1. MgSiO3 [C2/m, no. 12]: r2SCAN meta-GGA rigidity modulus 77 GPa, tensile modulus 202 GPa [expt.: MgSiO3 (perovskite (GdFeO3 type), Pnma): shear modulus 184.2 GPa (Hill average); MgSiO3 (phase not stated): Young's modulus 90 GPa (ceramic)]
2. TaPtCu [Pnma, no. 62]: r2SCAN meta-GGA rigidity modulus 68 GPa, tensile modulus 185 GPa
3. alpha-LiAlH4 [P21/c]: r2SCAN meta-GGA rigidity modulus 11 GPa, tensile modulus 26 GPa
4. Mn3Fe4Co [I4/mmm, no. 139]: r2SCAN meta-GGA rigidity modulus 83 GPa, tensile modulus 210 GPa